First-principles data

Task: estimate the r²SCAN result for monoclinic As2Au [C2/c, no. 15].
Answer: density of states at the Fermi energy 0.39 per eV per atom